{"compound": "Ge11C", "space_group": "C2", "system": "neutral Ge interstitial, 24-atom cell, Ge-rich", "method": "SCAN", "remark": "doubtful: it includes the strain energy of another functional's geometry", "formation enthalpy [eV]": 1.33}
{"compound": "TiV₂Sn", "space_group": "#131", "system": "Sn(Ti)× center, 32-atom cell, from the pure elements", "method": "OFR2", "remark": "doubtful: it includes the strain energy of another functional's geometry", "formation enthalpy [eV]": 1.04}
{"compound": "CaZn₃F₈", "space_group": "#8", "system": "Va(F)× center (site 2 of 8), 36-atom cell, from the pure elements", "method": "r2SCAN+D3(BJ)-ATM", "formation enthalpy [eV]": 5.76}
{"compound": "Ga4B3P7", "space_group": "Cm", "system": "neutral P vacancy (site 6 of 7), 42-atom cell, from the pure elements", "method": "PBEsol+D3", "remark": "doubtful: it includes the strain energy of another functional's geometry", "formation enthalpy [eV]": 2.75}